Calculated properties

Q: What does r²SCAN+U give for W3O8 (P2/c)?
A: The C46 is -7.8 GPa.

Q: What does r2SCAN meta-GGA give for BaCu2F6 (P2_1/m)?
A: The hole effective mass along the b axis is 30 mₑ.

Task: estimate the r²SCAN+rVV10 result for C18H16CdN14O2 (P-1).
Answer: electron mass 13° off the [011] direction 1.4 mₑ, electron mass 8° off the a-axis 10 mₑ and electron mass 15° off the [01−1] direction 50 mₑ

Q: What does r²SCAN+U+rVV10 give for Rb2VI5Br (Fmm2)?
A: The electronic density of states at the Fermi level N(E_F) is 0.40 per eV per atom.

Task: estimate the r²SCAN+U+rVV10 result for Cs2Co(CO3)2 (C2/m).
Answer: electron effective mass along a 21 mₑ

Task: estimate the r2SCAN meta-GGA result for Sr2NiIr3Ge4 (P-4m2).
Answer: Fermi-level DOS projected onto Sr 4d orbitals (per eV per Sr atom) 0.42, Fermi-level DOS projected onto Ni 3d orbitals (per eV per Ni atom) 0.72, Fermi-level DOS projected onto Ir 5d orbitals (per eV per Ir atom) 0.60, Fermi-level DOS projected onto Ge 4s orbitals (per eV per Ge atom) 0.047 and Fermi-level DOS projected onto Ge 4p orbitals (per eV per Ge atom) 0.41

Task: estimate the r²SCAN+rVV10 result for BaSbSe2F (P-1).
Answer: selenium 4p occupation number per atom 4.7, centre of gravity of the occupied Se 4p states with respect to the top of the valence band -1.58 eV, fluorine 2p occupation number per atom 5.8 and centre of gravity of the occupied F 2p states with respect to the top of the valence band -3.95 eV

Task: estimate the r²SCAN+rVV10 result for BaSrOSe (Pca2_1).
Answer: unsigned quadrupole coupling constant (QCC) of Sr 75.8 MHz, highest Sr NQR frequency 12.6 MHz, electric field gradient V_zz at O -0.92 ×10²¹ V/m², O quadrupolar asymmetry parameter η_Q 0.89, unsigned quadrupole coupling constant (QCC) of O 0.566 MHz and highest O NQR frequency 0.153 MHz

Q: What does r²SCAN+rVV10 give for Sr2Sn2AsP (P4mm)?
A: The mean Bader basin volume V_Bader of Sr is 19.6 Å^3, the mean Bader basin volume V_Bader of Sn is 30.8 Å^3, the mean Bader basin volume V_Bader of As is 37.3 Å^3 and the mean Bader basin volume V_Bader of P is 35.9 Å^3.

Q: What does r2SCAN meta-GGA give for Zn8Al (I4/mmm)?
A: The optical dielectric constant (real part, 633 nm) is -35 and the imaginary relative permittivity (2nk) at 633 nm is 4.4.

Q: What does r2SCAN meta-GGA give for NiPd4Au (Pmmm)?
A: The ε″ (interband, 3 eV) is 11 and the ε″ (interband, 5 eV) is 4.9.

Q: What does r²SCAN shifted to the HSE06 gap give for NdTaO4 (P2_1/c)?
A: The RI at 589 nm (39° from the c axis) is 2.10, the principal refractive index at 589 nm (49° from a) is 2.14 and the n (E ∥ b, λ = 589 nm) is 2.14.

Task: estimate the r2SCAN meta-GGA result for Ca3PdZn (P2_1/m).
Answer: mean Bader charge on calcium atoms 1.26 e, mean Bader charge on palladium atoms -2.52 e and mean Bader charge on zinc atoms -1.25 e

Task: estimate the r²SCAN+rVV10 result for Ba2GeTe3 (C2/c).
Answer: barium 5p occupation number per atom 6.0, centre of gravity of the occupied Ba 5p states with respect to the top of the valence band -12.78 eV, germanium 4s occupation number per atom 1.9, centre of gravity of the occupied Ge 4s states with respect to the top of the valence band -6.60 eV, germanium 4p occupation number per atom 2.0 and tellurium 5s occupation number per atom 1.8

Q: What does r2SCAN meta-GGA give for NaMg2IO6 (Pnnm)?
A: The Pugh's ratio B/G is 1.61, the longitudinal sound velocity is 7.08 km/s, the transverse sound velocity is 4.13 km/s, the average speed of sound is 4.58 km/s, the Debye temperature is 604 K and the minimal lattice thermal conductivity (k_min) is 1.7 W m-1 K-1.

Q: What does r2SCAN meta-GGA give for SrCd2Ga2 (I4/mmm)?
A: The electric field gradient V_zz at Ga is -0.66 ×10²¹ V/m², the Ga quadrupolar asymmetry parameter η_Q is 0.00, the unsigned quadrupole coupling constant (QCC) of Ga is 2.71 MHz and the highest Ga NQR frequency is 1.36 MHz.

Q: What does r²SCAN+U give for V6O13 (Fmmm)?
A: The electronic density of states at the Fermi level N(E_F) is 0.15 per eV per atom.

Task: estimate the r²SCAN + spin-orbit coupling result for C14H15N3O4S (P-1).
Answer: valence-band spin-splitting energy 0.00 meV, valence-band linear Rashba/Dresselhaus spin-splitting coefficient 0.00 eV Å, conduction band spin-splitting energy 0.00 meV and SOC-induced spin-splitting parameter α (conduction band) 0.00 eV Å

Task: estimate the r²SCAN+rVV10 result for Ti2VTe4 (C2/m).
Answer: volume per atom 24.5 Å³ per atom

Task: estimate the HSE06 hybrid DFT result for Ba3Bi2(PO4)4 (C2/c).
Answer: calculated minimum vertical gap between the valence and conduction bands 5.54 eV, calculated band gap with SOC 4.75 eV and calculated SOC-corrected minimum direct gap 4.75 eV

Task: estimate the r2SCAN meta-GGA result for Ti3CS3 (P2_1/m) (remark: metallic, and in good metals electrons carry most of the heat).
Answer: Pugh's ratio B/G 1.24, longitudinal sound velocity 6.89 km/s, transverse sound velocity 4.30 km/s, average speed of sound 4.74 km/s, Debye temperature 569 K and minimal lattice thermal conductivity (k_min) 1.4 W m-1 K-1

Q: What does r2SCAN meta-GGA give for Sr4Ta3O10 (I4/mmm)?
A: The mean Bader charge on strontium atoms is 1.60 e, the mean Bader charge on tantalum atoms is 2.59 e and the mean Bader charge on oxygen atoms is -1.42 e.

Q: What does r²SCAN+rVV10 give for CsCuS4 (P2_12_12_1)?
A: The electric field gradient V_zz at Cs is -5.17 ×10²¹ V/m², the Cs quadrupolar asymmetry parameter η_Q is 0.78, the unsigned quadrupole coupling constant (QCC) of Cs is 0.428 MHz, the highest Cs NQR frequency is 0.086 MHz, the electric field gradient V_zz at Cu is -2.75 ×10²¹ V/m² and the Cu quadrupolar asymmetry parameter η_Q is 0.53.

Q: What does r2SCAN meta-GGA give for ScNbAl2 (P4/mmm)?
A: The ε″ (interband, 0.5 eV) is 56, the ε″ (interband, 0.75 eV) is 33, the ε″ (interband, 1 eV) is 29, the ε″ (interband, 1.25 eV) is 19, the ε″ (interband, 1.5 eV) is 18 and the ε″ (interband, 2 eV) is 16.

Q: What does r²SCAN + spin-orbit coupling give for In(IO3)3 (R-3)?
A: The valence-band spin-splitting energy is 0.00 meV, the valence-band linear Rashba/Dresselhaus spin-splitting coefficient is 0.00 eV Å, the conduction band spin-splitting energy is 0.00 meV and the SOC-induced spin-splitting parameter α (conduction band) is 0.00 eV Å.

Q: What does r2SCAN meta-GGA give for CaNi4Ge2 (P4_2/mnm)?
A: The formation energy from the elements is -0.40 eV/atom.

Task: estimate the r²SCAN+rVV10 result for LaY2In3Te6 (C2/m).
Answer: Pugh's ratio B/G 1.61, longitudinal sound velocity 3.22 km/s, transverse sound velocity 1.88 km/s, average speed of sound 2.08 km/s, Debye temperature 191 K and minimal lattice thermal conductivity (k_min) 0.37 W m-1 K-1

Task: estimate the r2SCAN meta-GGA result for SrPd2SnP (P4/nmm).
Answer: phosphorus 3p occupation number per atom 3.9 and occupied P 3p band centre relative to E_F -3.75 eV

Q: What does r2SCAN meta-GGA give for La2Ag4InGa3 (P-4m2)?
A: The ε″ (interband, 0.5 eV) is 66, the ε″ (interband, 0.75 eV) is 39, the ε″ (interband, 1 eV) is 24, the ε″ (interband, 1.25 eV) is 24, the ε″ (interband, 1.5 eV) is 18 and the ε″ (interband, 2 eV) is 13.

Task: estimate the r2SCAN meta-GGA result for AgAs2O6 (C2/m).
Answer: mean Bader charge on silver atoms 1.18 e, mean Bader charge on arsenic atoms 2.87 e and mean Bader charge on oxygen atoms -1.15 e

Q: What does r2SCAN meta-GGA give for Nb5Mo (Cmmm)?
A: The bare Drude plasma energy is 7.34 eV, the smallest principal value of unscreened ħω_p is 6.92 eV, the lowest bulk plasmon energy is 10.83 eV, the quasi-static Q_LSPR (−ε_1/ε_2) at 633 nm is 0.12, the opaque-surface solar absorptance α_sol is 31 % and the fraction of daylight transmitted by a 10-nm-thick film is 18 %.

Q: What does r2SCAN meta-GGA give for Tl2ZrW3O12 (C2)?
A: The hydrostatic pressure coefficient of the energy gap is -26.2 meV/GPa, the calculated band-gap deformation potential dE_g/d ln V is 2.11 eV, the calculated logarithmic volume derivative of the minimum direct bandgap is 2.08 eV and the bulk modulus B is 80.7 GPa.